DFT results

| formula | symmetry | system | measured | functional | remark | result |
|---|---|---|---|---|---|---|
| CdSn5O6 | Pm | sheet, 1 layer | - | PBE+D3(BJ) | - | ⟨d_NN⟩ 2.189 Å; thickness d from the bottommost to the topmost atom 2.389 Å; lattice constant a 4.199 Å; b lattice parameter 10.80 Å |
| GaAl₅P₆ | C222 | Al_P[0] (next to 3 Al and 1 Ga), 24-atom supercell | - | DFT-PBE | - | average outward displacement of the defect's nearest neighbors 0.151 Å; displacement d_max of the most displaced host atom 0.192 Å |
| Si2CGe | P3m1 | (11-20) surface, 8.7 Å film | - | PET-MAD-S 1.6 (machine-learned potential) | - | surface energy γ 0.42 J m⁻² |
| V₃B₂(100) surface | P4/mbm | 11.5 Å thick | - | DFT (LDA) | - | density of states within about 0.2 eV of the Fermi energy 0.644 states/eV per atom |
| NbVP₂ | Imm2 | - | - | PET-MAD-S 1.6 (machine-learned potential) | - | minimum optical phonon frequency ω_min at the Γ point (imaginary modes negative) 195.5 1/cm |
| CuGaS₂(100) surface | Pmn2₁ | 5.7 Å thick | - | DFT-PBE | - | ⟨d_NN⟩ 2.241 Å; film thickness (nucleus to nucleus) 4.337 Å; shortest interatomic distance 2.185 Å |
| HfTa2NbO8 | Imm2 | (010) surface, 3.5 Å film | - | DFT-PBE | - | ⟨d_NN⟩ 1.960 Å; film thickness (nucleus to nucleus) 2.520 Å; shortest interatomic distance 1.922 Å |
| Au | Im3̄m | - | Au (Fm-3m): band gap = 0 eV (a metal, no gap) | revPBE | - | calculated band gap 0.00 eV |
| TaW₃Si₈(010) surface | Cmmm | 7.9 Å thick | - | DFT (LDA) | - | vacuum work function 4.51 eV |
| Zn₂SeTe(112̄0) surface | P3m1 | 4.1 Å thick | - | DFT-PBEsol | - | surface energy γ 0.26 J m⁻² |
| Al₂PAs | R3m | Vac_P[0], 28-atom supercell under -1% (0001) biaxial strain ({111} of the parent cubic lattice) | - | DFT-PBEsol | - | total magnetic moment per cell 0.997 μB; largest atomic spin magnetic moment 0.047 μB |
| In2GaAsSb2 | Imm2 | (010) surface, 19.9 Å film | - | DFT (LDA) | doubtful: the k-points may have missed a band edge, or a crossing of bands | E_vac − E_CBM 4.64 eV |